## BiGaRbH (P3m1, No. 156)
DFT-PBEsol results
formation energy per atom: -0.26 eV atom⁻¹

## InAuTe2 (Pccm, No. 49), two-dimensional crystal, N = 4 layers
PBEsol+D4 results
E_vac − E_VBM: 4.91 eV

## Mo3NbSe6Te2 (P1, No. 1), Cl_{Se} center (site 1 of 6), on 1 of 12 sublattice sites
HSE06+D3(BJ) results
energy of substitution: 0.62 eV

## CuPd2Fe, slab cut parallel to the (100) plane, t_film ≈ 8 Å, surface ∥ parent {110}_tet, Ni replacing the outermost Cu
DFT (LDA) results
work function φ: 4.89 eV

## PdHf2Ge2(100) surface (P4/mbm, No. 127), 9.8 Å thick film
HSE12 results
work function φ: 3.54 eV

## HfBa2O4 (I4/mmm, No. 139), vanadium at the hafnium position, on 1 of 5 sublattice sites
DFT-PBEsol results
remark: doubtful
total magnetic moment per cell: 0.999 Bohr magnetons

## ordered PbS0.8Te0.2 (Immm, No. 71), neutral Vac_{Pb} center (site 1 of 3), 30-atom supercell, referenced to the pure elements
PET-MAD-S 1.6 (machine-learned potential) results
defect formation enthalpy ΔHf: 1.38 eV

## CsH2N(110) surface (P21/m, No. 11), 9.6 Å thick film
hybrid DFT (HSE06) results
E_vac − E_VBM: 3.59 eV

## Rh6MnCr (P4/mmm, No. 123)
DFT-PBEsol results
unit cell dimension a: 5.291 Å
length of lattice vector c: 3.739 Å

## ScY5N6 (C2/m, No. 12)
PET-MAD-S 1.6 (machine-learned potential) results
Voigt–Reuss–Hill shear modulus: 122.4 GPa
Young's modulus E in the Hill approximation: 288.8 GPa
ν (Hill average): 0.180
longitudinal wave velocity of the polycrystalline aggregate: 7.493 km/s
shear sound speed (polycrystalline): 4.682 km/s
θD^el: 633.9 K

## PdV5 (C2/m, No. 12)
hybrid DFT (HSE06) results
calculated band gap: 0.00 eV

## SrPd3Au2 (P6/mmm)
DFT (r2SCAN) results
DOS within ~0.4 eV of EF: 0.528 states/eV per atom

## AlB2PAs2 (Imm2, No. 44)
HSE12s results
calculated band gap: 1.26 eV

## La4Ca3(101) surface (I4/mmm, No. 139), 7.4 Å thick film
r²SCAN+D3(BJ)+SOC results
remark: doubtful: it includes the strain energy of another functional's geometry
specific surface energy: 0.78 J/m^2

## IrCr5 (P4/mmm, No. 123)
SevenNet-l3i5 (machine-learned potential) results
lowest optical phonon frequency at Γ (imaginary shown as negative): 60.51 cm-1

## CdCaK2Sb2 (P-4m2, No. 115), Bi_{Cd} center, on 1 of 4 sublattice sites
DFT (r2SCAN) results
energy of substitution: 1.44 eV